First-principles data

NaTlSe₂ (I4/mcm)
functional: r2SCAN with spin-orbit coupling
spin splitting at the valence edge in r2SCAN: 0.000 meV
Rashba coefficient of the valence edge in r2SCAN: 0.00 eV Å
spin splitting at the conduction edge in r2SCAN: 0.000 meV
Rashba coefficient of the conduction edge in r2SCAN: 0.00 eV Å
valley splitting of the valence edge in r2SCAN: 0.000 meV

Hf₄PdAl (I422)
functional: linear response in PBEsol
electron-phonon coupling λ: 0.88

Zn2(NH2)F3 (Cm)
functional: r2SCAN+rVV10
net magnetic moment: 0.00 μB/atom

Cs₂Pt₃Te₄ (Fddd), temperature: 300
functional: Boltzmann equation in PET-MAD, on a structure that the potential relaxed and DFT didn't
mean lattice thermal conductivity at 300 K by the Boltzmann equation in a learned potential: 0.49 W/(m K)
lattice thermal conductivity in its best direction at 300 K by the Boltzmann equation in a learned potential: 0.66 W/(m K)
lattice thermal conductivity in its worst direction at 300 K by the Boltzmann equation in a learned potential: 0.17 W/(m K)
ratio of the best direction's lattice thermal conductivity to the worst's at 300 K by the Boltzmann equation in a learned potential: 3.96
mean lattice thermal conductivity with one isotope of each element at 300 K by the Boltzmann equation in a learned potential: 0.50 W/(m K)
mean width of the phonons, as a share of their frequency, at 300 K by the Boltzmann equation in a learned potential: 3.4 %

Cs₂LiAlCl₆ (Fm-3m)
functional: r2SCAN+rVV10
formation energy: -2.17 eV/atom

NaTe (Cmcm)
functional: r2SCAN+rVV10
lowest optical vibration at Γ: -38 cm⁻¹
highest vibration at Γ, with the longitudinal shift: 221 cm⁻¹

Pa₁₄Ni₈Cu₄₂Al (P-6)
functional: DFT-r2SCAN
density: 11.01 g/cm³
energy above competing phases: 25 meV/atom
cohesive energy: 4.63 eV/atom
states at Fermi level: 0.64 per eV per atom

Cu₄Zr₃Te₈ (P3m1)
functional: DFT-r2SCAN
net magnetic moment: 0.00 μB/atom

Mg₅HgGa₃Al (P4mm)
functional: DFT-r2SCAN
width of the hyperbolic range of photon energy: 0.00 eV
chroma C*: 1
lightness L*: 90
redness a*: 0.00
yellowness b*: -1
least plasma energy over polarisations: 6.95 eV

diantimony trioxide (Iba2)
functional: DFT-r2SCAN
hole mass in the heaviest direction: 1.46 mₑ
holes' distance to the next band at their edge: 0.58 eV
electrons' least distance to the next band, among the states near their edge: 0.94 eV
holes' least distance to the next band, among the states near their edge: 0.48 eV
mean mass of the heavier carrier: 1.20 mₑ
ratio of the heavier carrier's mean mass to the lighter one's: 2.06

CsAlGeS₄ (I-4)
functional: r2SCAN+rVV10
net magnetic moment: 0.00 μB/atom

NiCoO₂ (R-3m), transition: Curie
functional: r2SCAN linear response, Monte Carlo
Curie temperature by linear response: 452 K

NaCaCu2P2 (P-3m1)
functional: r2SCAN with the coupling to phonons
Sommerfeld coefficient γ in r2SCAN: 3.25 mJ/(mol K²)

RbLiCl₂ (Cmcm)
functional: DFT-HSE06
calculated least direct gap: 6.61 eV

Fe2RuAl (F-43m), compare: mixture
functional: PBE against the same mixture
energy in PBE above the mixture of its competing phases: 111 meV per atom

WRu₂B₅ (P-3m1)
functional: DFT-r2SCAN
formation energy: -0.34 eV/atom